Formula, System, Functional, Remark, Result
Ga-Zn-O in the amorphous phase (Ga:Zn at. ratio 5:1), "O atom (of a hydroxyl; neighbours Ga at 1.83 Å (which has 4 O), Ga at 1.92 Å (3 O); H at 1.054 Å; 1.05 Å from the defect) at interstitial H (charge -1; as a hydroxyl; nearest metals Ga at 2.3 Å, Ga at 2.4 Å, Ga at 2.6 Å, Ga at 2.7 Å and Zn at 3.1 Å)", LAK on r2SCAN geometries, such values missed their lab check; a learned potential made the glass; metals trap two of the electrons, nuclear quadrupole coupling constant C_Q of ¹⁷O 5.76 MHz; η (EFG) 0.53
In-Ga-O in the amorphous phase (In:Ga at. ratio 1:2), "O atom (neighbours Ga at 1.82 Å (which has 4 O), In at 2.21 Å (7 O), In at 2.22 Å (5 O); 2.97 Å from the defect) at an O vacancy (charge 0; the missing O was bonded to 1 In and 2 Ga; nearest metals In at 1.7 Å, Ga at 1.8 Å, Ga at 2.8 Å, Ga at 3.1 Å and In at 3.3 Å)", HSE06 on r2SCAN geometries, such values missed their lab check; a learned potential made the glass; includes a lasting rearrangement of the glass, nuclear quadrupole coupling constant C_Q of ¹⁷O 2.87 MHz; η (EFG) 0.42
amorphous In-Ga-Zn oxide (In:Ga:Zn = 1:4:1), "O atom (bonded to 2 Ga; 2.91 Å from the defect) at an O vacancy (charge 0; the missing O was bonded to 2 Ga and 1 Zn; nearest metals Ga at 1.5 Å, Ga at 1.6 Å, Zn at 2.7 Å, Ga at 3.0 Å and Ga at 3.5 Å)", DFT (r2SCAN), such values missed their lab check; a learned potential made the glass, nuclear quadrupole coupling constant C_Q of ¹⁷O -4.92 MHz; η (EFG) 0.70
In-Ga-O in the amorphous phase (In:Ga at. ratio 1:1), "O atom (bonded to 3 In and 1 Ga at 2.08 to 2.25 Å), pristine, quenched model 6", HSE06 on r2SCAN geometries, "such values missed their lab check; a learned potential made the glass; the sign means little, as η is near 1", nuclear quadrupole coupling constant C_Q of ¹⁷O -1.62 MHz
In-Zn-O in the amorphous phase (In:Zn at. ratio 2:1), "O atom (bonded to 2 In and 2 Zn; 3.81 Å from the defect) at an O vacancy holding two H (charge +2; as one H on metal and a hydroxyl; the missing O was bonded to 4 In; nearest metals In at 2.1 Å, In at 2.3 Å, In at 2.3 Å, In at 2.7 Å and Zn at 3.7 Å)", HSE06 on r2SCAN geometries, "such values missed their lab check; a learned potential made the glass; the sign means little, as η is near 1", nuclear quadrupole coupling constant C_Q of ¹⁷O 2.53 MHz
amorphous In-Zn oxide (In:Zn = 1:3), "O atom (bonded to 1 In and 3 Zn; 2.90 Å from the defect) at an O vacancy (charge +2; the missing O was bonded to 1 In and 3 Zn; nearest metals Zn at 2.1 Å, Zn at 2.1 Å, In at 2.5 Å, Zn at 2.8 Å and In at 3.3 Å)", LAK on r2SCAN geometries, such values missed their lab check; a learned potential made the glass, nuclear quadrupole coupling constant C_Q of ¹⁷O -1.75 MHz
amorphous InGaZnO4 of low density (4.75 g/cm³), "O atom (bonded to 3 In; 2.54 Å from the defect) at an O vacancy (charge 0; the missing O was bonded to 2 In and 1 Ga; nearest metals Ga at 1.4 Å, In at 2.0 Å, In at 2.0 Å, Ga at 3.1 Å and Zn at 3.1 Å)", DFT (r2SCAN), such values missed their lab check; a learned potential made the glass, nuclear quadrupole coupling constant C_Q of ¹⁷O 5.25 MHz; η (EFG) 0.45
amorphous In-Ga-Zn oxide (In:Ga:Zn = 1:1:4), "O atom (bonded to 2 In and 2 Zn; 3.97 Å from the defect) at interstitial H (charge -1; as a hydroxyl; nearest metals Zn at 2.5 Å, Zn at 2.7 Å, Zn at 2.8 Å, Zn at 2.8 Å and Ga at 3.0 Å)", LAK on r2SCAN geometries, "such values missed their lab check; a learned potential made the glass; metals trap two of the electrons, and in HSE06 such forms are almost never as stable as charge +1; the sign means little, as η is near 1", nuclear quadrupole coupling constant C_Q of ¹⁷O 3.13 MHz